DFT results

α-calcium fluoride, nearest-neighbor v_Ca–Y_Ca pair, q = -1 by DFT-r2SCAN (remark: such values missed their lab check, which had only other elements) -> initial-state F 1s core-level shift (CLS) in binding energy vs. pristine bulk, mean over 2 atoms 4.3 Å from the defect centre -1.26 eV, initial-state Ca 2p core-level shift (CLS) in binding energy vs. pristine bulk, mean over 2 atoms 5.0 Å from the defect centre -0.67 eV